First-principles data

Task: estimate the r2SCAN+rVV10 result for the etch step *TiF + HCl(g) → *TiF-Cl + H (on 1 F) (HCl splitting its H-Cl bond) on TiO₂(110) (rutile, fluorinated, terminal F: 5.2 nm⁻², bridging F: 5.2 nm⁻²) (1.15 nm² supercell) (remark: sensitive to the slab's thickness; the surface is metastable, as it has a lower form).
Answer: length of the new Ti-Cl bond in the product 2.42 Å

Task: estimate the r2SCAN+rVV10 result for the etch step *Ti + *NH2 + HCl(g) → *Ti-Cl + NH3(g) (HCl turning NH2 into NH3; once the site has reacted with 2 HCl) on TiN (100) surface, no adsorbates (1.16 nm² supercell).
Answer: length of the new Ti-Cl bond in the product 2.34 Å